At the r2SCAN level, Si(001)/NiSi(212) heterointerface with In atoms occupying Si sites (at a coverage of 1.69 × 10¹⁴ atoms cm⁻²) (remark: the contact is strongly strained; an idealized interface; this method failed its lab check) shows an energy of segregation from the silicon interior to the interface of -1.31 eV, a segregation energy from bulk NiSi of -0.90 eV and an impurity energy in bulk NiSi relative to bulk silicon of -0.41 eV.
At the r2SCAN level, Si<sub>0.5</sub>Ge<sub>0.5</sub> on (001) Si with Al substitution for either Ge or Si at the interface (at a coverage of 1.69 × 10¹⁴ atoms cm⁻²) (remark: the alloy is an ordered stand-in) shows an energy of segregation from the silicon interior to the interface of -0.34 eV, a segregation energy from bulk Si<sub>0.5</sub>Ge<sub>0.5</sub> of 0.06 eV and an impurity energy in bulk Si<sub>0.5</sub>Ge<sub>0.5</sub> relative to bulk silicon of -0.40 eV.
At the r2SCAN level, Ga in place of Ge at the interface of NiGe(001) on Ge(001) (1.03×10¹⁴ per cm²) (remark: the contact is strongly strained; an idealized interface; this method failed its lab check) shows an energy of segregation from the germanium interior to the interface of -0.55 eV, a segregation energy from bulk NiGe of -0.21 eV and an impurity energy in bulk NiGe relative to bulk germanium of -0.33 eV.
According to r2SCAN, Au(001)/InP(001) contact with an interfacial H interstitial (at a coverage of 1.43 × 10¹⁴ atoms cm⁻²) (remark: an idealized interface; this method failed its lab check on Si and Ge) has a segregation energy from bulk InP of -1.39 eV, an energy of segregation from the gold interior to the interface of -0.62 eV, an energy to move the impurity from the InP interior to the gold interior of -0.77 eV and a Schottky barrier height change for electrons relative to the clean interface of -0.06 eV.
According to r2SCAN, Sc in place of Ni at the interface of NiSi2(001) on Si(001) (1.69×10¹⁴ per cm²) (remark: another sort of site lies lower; a lone dopant may differ; an idealized interface; this method failed its lab check) has a segregation energy from bulk NiSi<sub>2</sub> of -2.18 eV.
According to HSE06, interstitial F at the ScSi(010)/Si(001) interface (at a coverage of 1.69 × 10¹⁴ atoms cm⁻²) (remark: an idealized interface; the same calculation in r2SCAN failed its lab check) has an energy of segregation from the silicon interior to the interface of -2.17 eV, a segregation energy from bulk ScSi of 0.07 eV and an impurity energy in bulk ScSi relative to bulk silicon of -2.24 eV.
According to r2SCAN, Pt substituting for Zr at the ZrB<sub>2</sub>(0001)/GaN(0001) interface (at a coverage of 0.71 × 10¹⁴ atoms cm⁻²) (remark: an idealized interface; this method failed its lab check on Si and Ge) has a segregation energy from bulk ZrB<sub>2</sub> of -3.43 eV.
At the r2SCAN level, Sb segregated at the SiO<sub>2</sub>/Si(001) interface on the Si site, roughened interface model (at a coverage of 0.84 × 10¹⁴ atoms cm⁻²) (remark: an idealized interface; this method failed its lab check) shows an energy of segregation from the silicon interior to the interface of -0.13 eV.
According to r2SCAN, Ga substituting for Si at the NiSi<sub>2</sub>(110)/Si(110) interface (at a coverage of 0.8 × 10¹⁴ atoms cm⁻²) (remark: the reference site may not be converged; an idealized interface; this method failed its lab check) has an energy of segregation from the silicon interior to the interface of -0.99 eV and a segregation energy from bulk NiSi<sub>2</sub> of 0.05 eV.
According to HSE06, interstitial F at the Er<sub>3</sub>Si<sub>5</sub>(11-21)/Si(001) interface (at a coverage of 1.69 × 10¹⁴ atoms cm⁻²) (remark: a lone dopant may differ; an idealized interface; the same calculation in r2SCAN failed its lab check) has an energy of segregation from the silicon interior to the interface of -2.68 eV, a segregation energy from bulk Er<sub>3</sub>Si<sub>5</sub> of -0.71 eV and an impurity energy in bulk Er<sub>3</sub>Si<sub>5</sub> relative to bulk silicon of -1.97 eV.
At the r2SCAN level, bismuth substituted for arsenic or phosphorus at the interface between In<sub>0.5</sub>Al<sub>0.5</sub>As and the InP(001) substrate (at a coverage of 0.72 × 10¹⁴ atoms cm⁻²) shows a segregation energy from bulk InP of -0.03 eV, a segregation energy from bulk In<sub>0.5</sub>Al<sub>0.5</sub>As of -0.14 eV and a shift in band alignment of In<sub>0.5</sub>Al<sub>0.5</sub>As with respect to InP of 0.00 eV.
According to r2SCAN, C in place of Si at the interface of Er3Si5(0001) on Si(111) (0.65×10¹⁴ per cm²) (remark: another sort of site lies lower; an idealized interface; this method failed its lab check) has an energy of segregation from the silicon interior to the interface of -0.07 eV, a segregation energy from bulk Er<sub>3</sub>Si<sub>5</sub> of -0.64 eV and a Schottky barrier height change for electrons relative to the clean interface of 0.02 eV.